DFT results

amorphous Al2O3 with 7.2 OH per nm², reaction [C4H4N]* + MoCl5 → Cl* + [C4H4N]MoCl4 at a full inhibitor layer of pyrrole (bound by pyrrole + OH* → C4H4N* + H2O; 2.7 per nm²), less one molecule per cell,, 1.11 nm² cell / rev-vdW-DF2//r2SCAN+rVV10 (remark: not checked against measurements; from a constrained structure, not a true saddle; one patch of a glass that a learned potential made; the slab has a lower form) / transition-state energy relative to the separated reactants -0.85 eV / surface reaction barrier starting from the adsorbed state 0.63 eV
amorphous HfO2 with 6.7 OH per nm², reaction O-[C3H7Cl2Si]* + Hf(NMe2)4 → O-Hf(NMe2)3* + [C3H7Cl2Si]NMe2* (Hf(NMe2)4 = tetrakis(dimethylamido)hafnium) at a full inhibitor layer of trichloro(propyl)silane (bound by Si(nPr)Cl3 + H* → SiC3H7Cl2* + HCl; 2.5 per nm²), 1.19 nm² cell / rev-vdW-DF2//r2SCAN+rVV10 (remark: not checked against measurements; one patch of a glass that a learned potential made) / transition-state energy relative to the separated reactants 1.95 eV / surface reaction barrier starting from the adsorbed state 2.71 eV
clean Cu(111) surface, reaction [C5H9O2]* + HfCp(NMe2)3 → NMe2* + [C5H9O2]Hf(C5H5)(NMe2)2* (HfCp(NMe2)3 = (cyclopentadienyl)tris(dimethylamido)hafnium) at a full inhibitor layer of pivalic acid (bound by tBuCOOH → C5H9O2* + ½ H2; 3.4 per nm²), less one molecule per cell,, supercell area of 1.48 nm² / rev-vdW-DF2//r2SCAN+rVV10 (remark: not checked against measurements; a lower path may exist) / transition-state energy relative to the separated reactants 0.87 eV / surface reaction barrier starting from the adsorbed state 1.80 eV
amorphous Si3N4 with surface densities of 4.3 NH2 and 4.3 NH per nm², reaction N-H* + HfCl4 → N-HfCl3* + HCl at a full inhibitor layer of 2,2,6,6-tetramethyl-3,5-heptanedione (enol) (bound by Hthd + NH2* → C11H19O2* + NH3; 1.7 per nm²), less one molecule per cell,, supercell area of 1.16 nm² / HSE06-D3(BJ)//r2SCAN+rVV10 (remark: not checked against measurements; its edge-sharing tetrahedra may be unusually reactive; one patch of a glass that a learned potential made; the reference layer relaxed to a lower form; the slab has a lower form) / transition-state energy relative to the separated reactants -1.01 eV / surface reaction barrier starting from the adsorbed state 1.21 eV / ΔE_TS, inhibited minus uninhibited surface, each at its best site 0.49 eV / reaction energy with the products still adsorbed, referenced to the separated reactants -1.30 eV / reaction energy to the fully separated products, referenced to the separated reactants -0.85 eV
bare Ru(0001), reaction Hf(OiPr)4 → C12H27HfO4* + H* (by C-H scission; Hf(OiPr)4 = tetraisopropoxohafnium) at a full inhibitor layer of (dimethylamino)trimethylsilane (bound by SiMe3(NMe2) → SiC5H14N* + ½ H2; 1.9 per nm²), 1.57 nm² cell / rev-vdW-DF2//r2SCAN+rVV10 (remark: not checked against measurements; an unconfirmed saddle; the inhibitors move aside, over an unknown barrier) / transition-state energy relative to the separated reactants 0.22 eV / surface reaction barrier starting from the adsorbed state 0.41 eV / ΔE_TS, inhibited minus uninhibited surface, each at its best site 2.27 eV
wurtzite CoO(0001) with 5.7 bridging OH per nm² (a model of cobalt's native oxide), reaction MoCl5 → MoCl4* + Cl* at a full inhibitor layer of acetic acid (bound by AcOH + OH* → C2H3O2* + H2O; 5.7 per nm²), less one molecule per cell,, 1.40 nm² cell / rev-vdW-DF2//r2SCAN+rVV10 (remark: not checked against measurements; from a constrained structure, not a true saddle; its electronic state is in doubt; the top may be a constrained point on the way into the layer; this method nearly closes the oxide's gap) / transition-state energy relative to the separated reactants -0.78 eV / ΔE_TS, inhibited minus uninhibited surface, each at its best site 2.94 eV
bare (001) face of TiSi2 in the C54 structure (Strukturbericht notation), reaction MoO2Cl2 → MoOCl2* + O* at a full inhibitor layer of pyridine (bound by pyridine → C5H4N* + H*; 3.8 per nm²), supercell area of 1.57 nm² / optB88-vdW//r2SCAN+rVV10 (remark: not checked against measurements; a lower path may exist; the slab has a lower form; the top may be a constrained point on the way into the layer) / transition-state energy relative to the separated reactants -1.07 eV / ΔE_TS, inhibited minus uninhibited surface, each at its best site 3.87 eV
amorphous SiOCN (hydrogen content 11 at.%, cell composition Si40O40N18C10H14), reaction Si-C + H2 → Si-H + H-C of one molecule with one Si-C bond, at one 1.98 Å bond picked for a low transition state, with the attacked Si bonded to 2 O, 1 N and 1 C, and the leaving C to 2 H and 2 Si at angles of 97°, 109° and 140° to the bond / r2SCAN+rVV10 (remark: barely checked against measurements; the glass is a bond-switching model; other bonds change too; probably about 0.2 eV too low, to judge by coupled cluster on molecules) / E_TS (vs. free gas + empty glass) 1.67 eV / activation energy relative to the molecule's lowest-energy state next to the bond 1.80 eV
clean W(110) surface, reaction Mo(cht)(CO)3 → C10H7MoO3* + H* (by C-H scission; Mo(cht)(CO)3 = tricarbonyl(cycloheptatriene)molybdenum) at a full inhibitor layer of 3-hexyne (bound by hexyne → C6H9* + ½ H2; 3.4 per nm²), supercell area of 1.48 nm² / r2SCAN+rVV10 (remark: not checked against measurements; the top may be a constrained point on the way into the layer) / transition-state energy relative to the separated reactants 2.85 eV / ΔE_TS, inhibited minus uninhibited surface, each at its best site 8.96 eV
a-TiO2 with a surface OH coverage of 4.1 per nm², reaction O-H* + MoCl5 → O-MoCl4* + HCl at a full inhibitor layer of bis(dimethylamino)dimethylsilane (bound by SiMe2(NMe2)2 + H* → SiC4H12N* + C2H7N; 2.0 per nm²), less one molecule per cell,, supercell area of 1.46 nm² / r2SCAN+rVV10 (remark: not checked against measurements; one patch of a glass that a learned potential made) / transition-state energy relative to the separated reactants -0.48 eV / surface reaction barrier starting from the adsorbed state 1.06 eV / ΔE_TS, inhibited minus uninhibited surface, each at its best site 0.50 eV / reaction energy with the products still adsorbed, referenced to the separated reactants -1.37 eV / reaction energy to the fully separated products, referenced to the separated reactants -0.92 eV
pristine TiN(100), reaction [C4H9S]* + MoCl5 → Cl* + [C4H9S]MoCl4* at a full inhibitor layer of butanethiol (bound by BuSH → C4H9S* + ½ H2; 5.6 per nm²), supercell area of 1.78 nm² / optB88-vdW//r2SCAN+rVV10 (remark: not checked against measurements; from a constrained structure, not a true saddle; the reference layer relaxed to a lower form; the top may be a constrained point on the way into the layer) / transition-state energy relative to the separated reactants 1.14 eV
a-Ta2O5 with a surface OH coverage of 4.7 per nm², reaction [C5H7O2]* + HfCl4 → Cl* + [C5H7O2]HfCl3* at a full inhibitor layer of acetylacetone (enol) (bound by Hacac + OH* → C5H7O2* + H2O; 3.1 per nm²), less one molecule per cell,, supercell area of 1.27 nm² / rev-vdW-DF2//r2SCAN+rVV10 (remark: not checked against measurements; a higher saddle may lie on the way; from a constrained structure, not a true saddle; one patch of a glass that a learned potential made; the slab has a lower form) / transition-state energy relative to the separated reactants -0.62 eV / surface reaction barrier starting from the adsorbed state 1.62 eV
AlN(0001) fully covered by NH2 and NH3 in a 3:1 ratio, one per top Al site, reaction N-H* + MoO2Cl2 → N-MoO2Cl* + HCl, supercell area of 1.00 nm² / HSE06-D3(BJ)//r2SCAN+rVV10 (remark: r2SCAN+rVV10 missed its lab check on barriers; a higher saddle may lie on the way; a lower path may exist; other bonds change too; the polar slab has an unscreened field; the saddle may be that of another motion) / transition-state energy relative to the separated reactants -0.33 eV
clean Mo(110) surface, reaction MoCp2H2 → MoH(C5H5)2* + H* (MoCp2H2 = bis(cyclopentadienyl)dihydridomolybdenum) at a full inhibitor layer of (dimethylamino)trimethylsilane (bound by SiMe3(NMe2) → SiC5H14N* + ½ H2; 2.0 per nm²), supercell area of 1.54 nm² / r2SCAN+rVV10 (remark: not checked against measurements; the inhibitors move aside, over an unknown barrier; the top may be a constrained point on the way into the layer) / transition-state energy relative to the separated reactants 0.18 eV / ΔE_TS, inhibited minus uninhibited surface, each at its best site 3.46 eV
Cu2O(100) with 5.6 bridging OH per nm² (a model of copper's native oxide), reaction [C4H9S]* + Ru(tmm)(CO)3 → [C4H9S]Ru(tmm)(CO)2* + CO (Ru(tmm)(CO)3 = tricarbonyl(trimethylenemethane)ruthenium) at a full inhibitor layer of butanethiol (bound by BuSH + OH* → C4H9S* + H2O; 5.6 per nm²), 1.43 nm² cell / rev-vdW-DF2//r2SCAN+rVV10 (remark: not checked against measurements; from a constrained structure, not a true saddle) / transition-state energy relative to the separated reactants 6.19 eV / surface reaction barrier starting from the adsorbed state 6.51 eV
a-SiO2 with a surface OH coverage of 4.1 per nm², reaction O-[C3H9Si]* + TaCl5 → O-TaCl4* + [C3H9Si]Cl at a full inhibitor layer of (dimethylamino)trimethylsilane (bound by SiMe3(NMe2) + H* → SiC3H9* + C2H7N; 2.8 per nm²), supercell area of 1.45 nm² / ωB97M-V//r2SCAN+rVV10 (remark: not checked against measurements; an unconfirmed saddle; one patch of a glass that a learned potential made; the slab has a lower form) / transition-state energy relative to the separated reactants 0.78 eV / surface reaction barrier starting from the adsorbed state 1.40 eV